{"compound": "NbAu6Ag", "space_group": "#12", "method": "r2SCAN meta-GGA", "density [g/cm³]": 16.44, "mean distance to the nearest neighbour [Å]": 2.864, "lattice constant a [Å]": 9.057, "lattice constant b [Å]": 4.162, "lattice constant c [Å]": 8.354, "β of the conventional cell [°]": 117.5}
{"compound": "C5FeO5", "space_group": "#15", "system": "under biaxial strain of +2.4% in the (100) plane", "method": "HSE06+D3", "longest distance from C to its first shell of neighbours [Å]": 1.147}
{"compound": "Cd6HgTe7", "space_group": "R3m", "method": "DFT (PBEsol)", "calculated smallest direct gap [eV]": 0.270}
{"compound": "Tl2GeI4", "space_group": "#139", "system": "cell parameters taken from Cs2GeI4", "method": "DFT (PBEsol)", "mean distance to the nearest neighbour [Å]": 3.179, "mean distance from the Tl site to its 9 nearest neighbours [Å]": 3.967}
{"compound": "Ag2MoTe4", "space_group": "I-42m", "method": "r²SCAN+rVV10", "lowest optical phonon at the zone centre (negative if imaginary) [cm⁻¹]": 41.20}
{"compound": "Hf2Rh2Zn", "space_group": "#127", "method": "r2SCAN meta-GGA", "energy of formation [eV per atom]": -0.7}
{"compound": "SmTi2AlN", "space_group": "#123", "method": "PET-OMat-S (machine-learned potential)", "elastic constant C44 [GPa]": 42.21, "Poisson's ratio (Hill average)": 0.281, "longitudinal speed of sound in a polycrystal [km/s]": 5.952, "transverse speed of sound in a polycrystal [km/s]": 3.284, "elastic Debye temperature [K]": 421.9}
{"compound": "Si4Se5O", "space_group": "#12", "method": "DFT (PBEsol)", "calculated band gap [eV]": 0.0}